Computed values

crystal	space group	system	functional	remark	result
hydroxylated monoclinic HfO₂(1̄11) surface (2.3 terminal OH/nm², 2.3 bridging OH/nm²)	-	C atom (in C3H7Cl2Si; bonded to 3 H and C) of reacted Si(nPr)Cl3 (split into C3H7Cl2Si (on Hf and O) and Cl (on Hf)), adsorption density 0.76 nm⁻²	HSE06 ΔSCF on r²SCAN+rVV10 geometries	not checked against measurements; other products may be lower	core-level C 1s binding-energy shift (relative to C bonded to 3 H and C in gaseous Si(nPr)Cl3) -1.30 eV
pristine molybdenum (110) substrate	-	C atom (bonded to 3 H and N, and to Mo of the surface) of intact adsorbed Ta(NMe2)5, adsorption density 0.89 nm⁻²	r²SCAN ΔSCF on r²SCAN+rVV10 geometries	not checked against measurements; partly dissociated, with a bond stretched by over 18%; at best metastable, as a reacted form is lower	C 1s core-level shift with respect to C bound to 3 H and N in gaseous PDMAT after adding the adsorbate-free surface's work function -0.60 eV; initial-state part of the C 1s shift (relative to C bonded to 3 H and N in gaseous Ta(NMe2)5, after adding the adsorbate-free surface's work function) 2.16 eV; final-state (screening) part of the C 1s shift (relative to C bonded to 3 H and N in gaseous Ta(NMe2)5, after adding the adsorbate-free surface's work function) -2.76 eV
diamond (carbon)	-	Sn substitutional (Sn_C), charge 0, atom: C with 4 C at 1.54 to 1.57 Å, 3.0 Å from the defect	HSE06 ΔSCF on r²SCAN geometries	such values missed their lab check	C 1s core-level shift relative to the perfect crystal 0.12 eV
pristine iridium (111) substrate	-	C atom (bonded to 3 H and N; one of 8 alike) of intact adsorbed Zr(NMe2)4, adsorption density 0.98 nm⁻²	r²SCAN ΔSCF on r²SCAN+rVV10 geometries	not checked against measurements	C 1s photoemission binding-energy shift ΔEb from the C site bonded to 3 H and N in the gas-phase TDMAZr precursor, corrected by adding the surface's pre-adsorption work function -0.78 eV; initial-state part of the C 1s shift (relative to C bonded to 3 H and N in gaseous Zr(NMe2)4, after adding the adsorbate-free surface's work function) 1.50 eV; final-state (screening) part of the C 1s shift (relative to C bonded to 3 H and N in gaseous Zr(NMe2)4, after adding the adsorbate-free surface's work function) -2.28 eV
amorphous Al2O3 with 7.2 OH per nm²	-	C atom (in C3H9Si; bonded to 3 H and Si; one of 3 alike) of reacted SiMe3Cl (split into C3H9Si (on O) and Cl (with no bond to the surface)), coverage 0.90 per nm²	HSE06 ΔSCF on r²SCAN+rVV10 geometries	not checked against measurements; one small patch, and a learned potential made the glass; the surface is metastable, as it has a lower form; other products may be lower	C 1s XPS chemical shift vs. C bonded to 3 H and one Si in gas-phase TMCS -0.98 eV
pristine NiSi(010) in the Pnma setting with b as the smallest lattice parameter	-	C atom (bonded to F, and to 2 Si and Ni of the surface) of intact adsorbed CF, adsorption density 0.89 nm⁻²	PBEsol ΔSCF on r²SCAN+rVV10 geometries	not checked against measurements; the thin slab distorts; the surface is metastable, as it has a lower form; a bond of the surface opens	C 1s BE shift from C with 4 bonded H neighbors in CH₄ vapor (WF of the adsorbate-free surface added) -1.59 eV
bare Ru(0001)	-	C atom (in C5H7CuO2; bonded to 3 H and C; C-C 1.51 Å) of the adsorbed product of the step Cu(acac)2 → Cu(acac)* + acac*, coverage 0.99 per nm²	RPBE ΔSCF on r²SCAN+rVV10 geometries	not checked against measurements; the product may have lower forms	C 1s BE shift from C with 4 bonded H neighbors in CH₄ vapor (WF of the adsorbate-free surface added) -1.17 eV
pristine RuAl (110) facet	-	C atom (bonded to 3 F and C; one of 2 alike) of intact adsorbed hexafluoroacetylacetone (enol), adsorption density 1.00 nm⁻²	PBEsol ΔSCF on r²SCAN+rVV10 geometries	not checked against measurements	core-level C 1s binding-energy shift (relative to C bonded to 3 F and C in gaseous Hhfac, 1.32, 1.34, 1.35 and 1.54 Å from its heavy neighbours, after adding the adsorbate-free surface's work function) -2.41 eV
pristine rhodium (111) substrate	-	C atom (bonded to H, O and 2 C) of intact adsorbed AlMe2(OiPr), adsorption density 1.01 nm⁻²	PBEsol ΔSCF on r²SCAN+rVV10 geometries	not checked against measurements; partly dissociated, with a bond stretched by over 18%; at best metastable, as a reacted form is lower	core-level C 1s binding-energy shift (relative to C bonded to H, O and 2 C in gaseous AlMe2(OiPr), after adding the adsorbate-free surface's work function) -0.78 eV
hydroxylated monoclinic ZrO2(-111), with 4.5 bridging OH per nm²	-	C atom (bonded to 3 H and N; one of 2 alike) of intact adsorbed SiMe3(NMe2), coverage 0.75 per nm²	PBEsol ΔSCF on r²SCAN+rVV10 geometries	not checked against measurements; a bond of the surface opens	C 1s core-level shift relative to C bonded to 3 H and one N in gas-phase SiMe3(NMe2) -1.15 eV
bare W(110)	-	C atom (in C2H5S; bonded to 2 H, C and S) of the adsorbed product of the step EtSH → SEt* + H* (EtSH dissociates at a bond to H), coverage 0.88 per nm²	r²SCAN ΔSCF on r²SCAN+rVV10 geometries	not checked against measurements; the product may have lower forms	core-level C 1s binding-energy shift (relative to C bonded to 2 H, C and S in gaseous EtSH, after adding the adsorbate-free surface's work function) -1.70 eV; initial-state part of the C 1s shift (relative to C bonded to 2 H, C and S in gaseous EtSH, after adding the adsorbate-free surface's work function) 1.32 eV; final-state (screening) part of the C 1s shift (relative to C bonded to 2 H, C and S in gaseous EtSH, after adding the adsorbate-free surface's work function) -3.02 eV
bare amorphous InGaZnO4	-	C atom (bonded to H and 2 C; one of 6 alike) of intact adsorbed MgCp2, coverage 0.86 per nm²	r²SCAN ΔSCF on r²SCAN+rVV10 geometries	not checked against measurements; one small patch, and a learned potential made the glass; partly dissociated, with a bond stretched by over 18%; at best metastable, as a reacted form is lower	C 1s binding energy shift relative to C bonded to H, 2 C and Mg in gas-phase MgCp2 -0.43 eV; initial-state part of the C 1s shift (relative to C bonded to H, 2 C and Mg in gaseous MgCp2) 0.88 eV; final-state (screening) part of the C 1s shift (relative to C bonded to H, 2 C and Mg in gaseous MgCp2) -1.31 eV
clean C54-TiSi₂(001)	-	C atom (in C4F5; bonded to 2 C, and to Ti of the surface) of reacted octafluorocyclobutane (split into F (on Ti), C4F5 (on Ti) and 2 × F (on Si and Ti)), adsorption density 0.64 nm⁻²	PBEsol ΔSCF on r²SCAN+rVV10 geometries	not checked against measurements; the thin slab distorts; the surface is metastable, as it has a lower form; other products may be lower	core-level C 1s binding-energy shift (relative to C bonded to 2 F and 2 C in gaseous C4F8, after adding the adsorbate-free surface's work function) -9.59 eV
pristine AlN (101̄0) facet	-	C atom (bonded to H and 2 C) of intact adsorbed acetylacetone (enol), adsorption density 1.08 nm⁻²	r²SCAN ΔSCF on r²SCAN+rVV10 geometries	not checked against measurements; at best metastable, as a reacted form is lower	BE(C 1s) − BE(C 1s of C bonded to H and 2 C in Hacac gas) -1.26 eV; initial-state part of the C 1s shift (relative to C bonded to H and 2 C in gaseous Hacac) 0.13 eV; final-state (screening) part of the C 1s shift (relative to C bonded to H and 2 C in gaseous Hacac) -1.39 eV
(111)-oriented TiN with O on every N site of the next growth layer and H attached to one of every three such O atoms	-	C atom (in C2H8N, which has no bond to the surface; bonded to 3 H and N; one of 2 alike) of reacted HNMe2 (turned into C2H8N (with H from the slab, with no bond to the surface)), adsorption density 1.08 nm⁻²	PBEsol ΔSCF on r²SCAN+rVV10 geometries	not checked against measurements; an idealized termination; other products may be lower; the hole is probably overscreened in this small cell; a charge-transfer final state, so the main line may lie higher	core-level C 1s binding-energy shift (relative to C bonded to 3 H and N in gaseous HNMe2, after adding the adsorbate-free surface's work function) -0.20 eV
α-cristobalite SiO2(101) with 4.9 single silanols per nm²	-	C atom (in C10H24N3W; bonded to N and 3 C; one of 2 alike) of the adsorbed product of the step O-H* + W(NtBu)2(NMe2)2 → O-W(NtBu)2(NMe2)* + HNMe2, coverage 0.61 per nm²	PBEsol ΔSCF on r²SCAN+rVV10 geometries	not checked against measurements; the product may have lower forms	core-level C 1s binding-energy shift (relative to C bonded to N and 3 C in gaseous W(NtBu)2(NMe2)2) 0.13 eV
c-boron nitride	-	C substitutional on B (C_B), charge +1, atom: C with 4 N at 1.51 Å, part of the defect	r²SCAN ΔSCF	such values missed their lab check	C 1s BE shift referenced to the carbon-on-nitrogen defect with charge -1 9.69 eV; C 1s initial-state CLS vs. C_N (q = -1) 9.95 eV; C 1s XPS shift due to final-state effects (referenced to carbon substituting for nitrogen in the -1 charge state) -0.26 eV
SiO₂/4H-SiC structure (polar faces) after nitridation	-	C atom (bonded to 4 Si at 1.87 to 1.93 Å; 1.9 Å from the defect's centre; 1.3 Å into the 4H-SiC from the interface at the Si face (0001) of 4H-SiC) at a Si dangling bond (backed by three C) (charge 0; spin moment 1 μB; 0.7 Å into the 4H-SiC from the interface at the Si face (0001) of 4H-SiC) in a stack	PBEsol ΔSCF on HSE06 geometries	atoms' shifts narrowly missed their lab check; one small model of the interface; the mean of any spin-split line	change in the same atom's C 1s binding energy on introducing the defect 0.04 eV
pristine cobalt (0001) substrate	-	C atom (in C6H5S; bonded to H and 2 C, and to Co of the surface; C-C 1.43 to 1.44 Å, C-surface Co 2.04 Å; one of 2 alike) of reacted PhSH (split into C6H5S (on Co) and H (on Co)), adsorption density 1.19 nm⁻²	r²SCAN ΔSCF on r²SCAN+rVV10 geometries	not checked against measurements; other products may be lower	core-level C 1s binding-energy shift (relative to C bonded to H and 2 C in gaseous PhSH, 1.39 and 1.39 Å from its heavy neighbours, after adding the adsorbate-free surface's work function) -1.05 eV; initial-state part of the C 1s shift (relative to C bonded to H and 2 C in gaseous PhSH, 1.39 and 1.39 Å from its heavy neighbours, after adding the adsorbate-free surface's work function) 1.82 eV; final-state (screening) part of the C 1s shift (relative to C bonded to H and 2 C in gaseous PhSH, 1.39 and 1.39 Å from its heavy neighbours, after adding the adsorbate-free surface's work function) -2.87 eV
pristine copper (111) substrate	-	C atom (bonded to 2 H and 2 C) of intact adsorbed CpH, adsorption density 1.14 nm⁻²	RPBE ΔSCF on r²SCAN+rVV10 geometries	not checked against measurements	core-level C 1s binding-energy shift (relative to C bonded to 2 H and 2 C in gaseous CpH, after adding the adsorbate-free surface's work function) -1.33 eV
bare Si(100) in the p(2×2) buckled-dimer reconstruction	-	C atom (in C2H5S; bonded to 3 H and C) of reacted EtSH (split into C2H5S (on Si) and H (on Si)), adsorption density 0.85 nm⁻²	r²SCAN ΔSCF on r²SCAN+rVV10 geometries	not checked against measurements; other products may be lower	C 1s XPS chemical shift from C bound to 3 H and one C in gas-phase CH3CH2SH -0.83 eV; initial-state part of the C 1s shift (relative to C bonded to 3 H and C in gaseous EtSH) 0.53 eV; final-state (screening) part of the C 1s shift (relative to C bonded to 3 H and C in gaseous EtSH) -1.36 eV
β-Si3N4(0001) with 6.0 F and 6.0 NH per nm²	-	C atom (in C4H10AlO; bonded to H, O and 2 C) of reacted AlMe2(OiPr) (split into C4H10AlFO (with F from the slab, on F) and CH3 (on Si)), adsorption density 0.67 nm⁻²	HSE06 ΔSCF on r²SCAN+rVV10 geometries	not checked against measurements; other products may be lower	C 1s binding energy shift relative to C bonded to H, O and 2 C in gas-phase AlMe2(OiPr) -0.61 eV
4H-carborundum	P6₃mc	C interstitial (Cᵢ), 4H polytype, charge -2, on the C site with 4 Si at 1.89 Å, atom: C with 1 C at 1.47 Å and 4 Si at 1.70 to 2.24 Å, part of the defect	HSE06 ΔSCF on r²SCAN geometries	such values missed their lab check	ΔEB(C 1s) relative to the perfect-crystal C site average -2.71 eV